Computed values

crystal & space group & method & mean Bader basin volume (Y) [Å³] & mean Bader basin volume (As) [Å³] \\
\hline
orthorhombic Y$_3$As$_2$ & Pnma & r²SCAN+rVV10 & 18.8 & 34.0 \\